Calculated properties

Compound & Space group & Theory & Heat of formation [eV/atom] \\
\hline
HfTi2Te6 & P-31m & LDA & -0.7 \\
SrAuZn2Sn & I4mm & PET-MAD-S 1.6 (machine-learned potential) & -0.5 \\
KSnSe2S & P-1 & LDA & -0.7 \\
Pb2Hg2Zn3Te7 & R3m & PBEsol & -0.2 \\